r2SCAN+rVV10+SOC gives CaGaAlS4 [P4/nbm] a formation energy of -1.53 eV/atom.
DFT-LDA gives Cu2ZnSnS2Se2 [C2] a formation energy of -0.46 eV/atom.
vdW-DF3-opt2 gives ZrTeS4 [P2/m] (remark: doubtful: it includes the strain energy of another functional's geometry) a formation energy of -0.87 eV/atom.
WC predicts that Hf2NiAu [P4mm] (remark: doubtful: it includes the strain energy of another functional's geometry) has a formation energy of -0.42 eV/atom.
DFT (PBEsol) gives Sc3GaO [Pm-3m] a formation energy of -1.63 eV/atom.
DFT (PBEsol) gives PbGe3Si2N8 [R-3m] (remark: doubtful: two programs disagree under PBEsol) a formation energy of -0.04 eV/atom.
DFT (r2SCAN) predicts that CdIr2Sn2 [P-3m1] has a formation energy of -0.15 eV/atom.
r2SCAN+SOC gives SnAuAgIn [P42/mmc] a formation energy of 0.05 eV/atom.